{"formula": "Ir2PdZn4", "sg": "I4/mmm", "xc": "PET-OMAD-S (machine-learned potential)", "isotropic shear modulus μ (Hill approximation) [GPa]": 73.42, "VRH Young's modulus [GPa]": 191.6, "elastic tensor component C11 [GPa]": 209.5, "elastic tensor component C12 [GPa]": 134.9, "elastic tensor component C13 [GPa]": 136.3, "elastic tensor component C33 [GPa]": 242.1}
{"formula": "Li2NbBiO6", "sg": "No. 148", "xc": "SevenNet-0 (machine-learned potential)", "isotropic shear modulus μ (Hill approximation) [GPa]": 57.97, "VRH Young's modulus [GPa]": 144.0, "elastic tensor component C11 [GPa]": 172.0, "elastic tensor component C12 [GPa]": 47.58, "elastic tensor component C13 [GPa]": 60.34, "elastic tensor component C33 [GPa]": 158.5}
{"formula": "Ag3SbTe4", "sg": "No. 12", "xc": "MACE-MPA-0 (machine-learned potential)", "isotropic shear modulus μ (Hill approximation) [GPa]": 10.35, "VRH Young's modulus [GPa]": 28.56, "νH": 0.379, "polycrystalline longitudinal sound velocity [km/s]": 2.714, "polycrystalline transverse sound velocity [km/s]": 1.197, "Debye temperature from elastic constants [K]": 133.3}
{"formula": "La2ZnSi", "sg": "No. 38", "xc": "PET-OMAD-S (machine-learned potential)", "isotropic shear modulus μ (Hill approximation) [GPa]": 34.42, "VRH Young's modulus [GPa]": 85.94, "νH": 0.248, "polycrystalline longitudinal sound velocity [km/s]": 4.125, "polycrystalline transverse sound velocity [km/s]": 2.387, "Debye temperature from elastic constants [K]": 267.9}
{"formula": "W2MoCr", "sg": "No. 225", "xc": "PET-OMAD-S (machine-learned potential)", "isotropic shear modulus μ (Hill approximation) [GPa]": 103.1, "VRH Young's modulus [GPa]": 274.8, "elastic tensor component C11 [GPa]": 428.8, "elastic tensor component C12 [GPa]": 196.1, "elastic tensor component C44 [GPa]": 95.07, "νH": 0.333}
{"formula": "CdIn2GeSb4", "sg": "I-42m", "xc": "PET-OMat-S+D3(BJ) (machine-learned potential)", "isotropic shear modulus μ (Hill approximation) [GPa]": 14.76, "VRH Young's modulus [GPa]": 39.73, "elastic tensor component C11 [GPa]": 55.89, "elastic tensor component C12 [GPa]": 38.17, "elastic tensor component C13 [GPa]": 36.88, "elastic tensor component C33 [GPa]": 52.47}
{"formula": "AlGa3P3As", "sg": "No. 6", "xc": "PBEsol", "isotropic shear modulus μ (Hill approximation) [GPa]": 47.70, "VRH Young's modulus [GPa]": 119.6, "νH": 0.254, "Vickers hardness (empirical model) [GPa]": 7.202, "polycrystalline longitudinal sound velocity [km/s]": 5.990}
{"formula": "LiSr2AgO4", "sg": "No. 123", "xc": "PBEsol", "isotropic shear modulus μ (Hill approximation) [GPa]": 51.24, "VRH Young's modulus [GPa]": 130.4, "elastic tensor component C11 [GPa]": 237.0, "elastic tensor component C12 [GPa]": 50.73, "elastic tensor component C13 [GPa]": 33.18}
{"formula": "La2CdPbO4Br2", "sg": "Amm2", "xc": "PBEsol", "isotropic shear modulus μ (Hill approximation) [GPa]": 10.09, "VRH Young's modulus [GPa]": 27.08, "frequency of the highest optical mode at Γ in the computed cell [1/cm]": 548.2, "enthalpy of mixing ΔH_mix from the I4mm end members LaPbO2Br and LaCdO2Br [meV per atom]": -2.668, "νH": 0.342, "polycrystalline longitudinal sound velocity [km/s]": 2.558}
{"formula": "TaW2S4", "sg": "No. 12", "xc": "PET-OMat-S (machine-learned potential)", "isotropic shear modulus μ (Hill approximation) [GPa]": 72.56, "VRH Young's modulus [GPa]": 183.5, "νH": 0.265, "polycrystalline longitudinal sound velocity [km/s]": 4.845, "polycrystalline transverse sound velocity [km/s]": 2.741, "Debye temperature from elastic constants [K]": 355.6}
{"formula": "VNb3CN3", "sg": "P3m1", "xc": "SevenNet-l3i5 (machine-learned potential)", "isotropic shear modulus μ (Hill approximation) [GPa]": 143.1, "VRH Young's modulus [GPa]": 374.6, "elastic tensor component C11 [GPa]": 528.3, "elastic tensor component C12 [GPa]": 252.0, "elastic tensor component C13 [GPa]": 157.0, "elastic tensor component C33 [GPa]": 770.1}
{"formula": "LiTiPdGa", "sg": "No. 216", "xc": "PET-OMAD-S (machine-learned potential)", "isotropic shear modulus μ (Hill approximation) [GPa]": 50.26, "VRH Young's modulus [GPa]": 132.3, "elastic tensor component C11 [GPa]": 146.3, "elastic tensor component C12 [GPa]": 106.2, "elastic tensor component C44 [GPa]": 91.42, "νH": 0.316}
{"formula": "CsBaSb", "sg": "No. 129", "xc": "PET-OMat-S+D3(BJ) (machine-learned potential)", "isotropic shear modulus μ (Hill approximation) [GPa]": 5.84, "VRH Young's modulus [GPa]": 15.57, "elastic tensor component C11 [GPa]": 23.17, "elastic tensor component C12 [GPa]": 14.80, "elastic tensor component C13 [GPa]": 9.12, "elastic tensor component C33 [GPa]": 26.37}
{"formula": "SrLaPt2Ga2", "sg": "No. 164", "xc": "MACE-MPA-0 (machine-learned potential)", "isotropic shear modulus μ (Hill approximation) [GPa]": 19.38, "VRH Young's modulus [GPa]": 52.63, "elastic tensor component C11 [GPa]": 114.1, "elastic tensor component C12 [GPa]": 79.53, "elastic tensor component C13 [GPa]": 48.34, "elastic tensor component C33 [GPa]": 53.53}
{"formula": "GeSb2Se4", "sg": "No. 166", "xc": "LDA", "isotropic shear modulus μ (Hill approximation) [GPa]": 33.91, "VRH Young's modulus [GPa]": 83.09, "elastic tensor component C11 [GPa]": 111.2, "elastic tensor component C12 [GPa]": 27.77, "elastic tensor component C13 [GPa]": 31.27, "elastic tensor component C33 [GPa]": 63.84}
{"formula": "Sr2TaNbO7", "sg": "No. 8", "xc": "PBEsol", "isotropic shear modulus μ (Hill approximation) [GPa]": 24.63, "VRH Young's modulus [GPa]": 67.47, "frequency of the highest optical mode at Γ in the computed cell [1/cm]": 863.3, "enthalpy of mixing ΔH_mix from the C2/m end members Sr2Nb2O7 and Sr2Ta2O7 [meV per atom]": 0.094, "νH": 0.370, "polycrystalline longitudinal sound velocity [km/s]": 4.976}